Calculated properties

Crystal; System; Method; Remark; E(+1/0) − EV, with EV of Si [eV]
N on Si's site near the interface of nitrided SiO2 on Si(001); 2.6 Å deep in Si, measured from interface 1; HISS; "one site in one model; includes a wider rearrangement of the stack; its rebonding leaves an atom further out short of a bond; the same calculation in HSE06 missed its lab check"; 0.28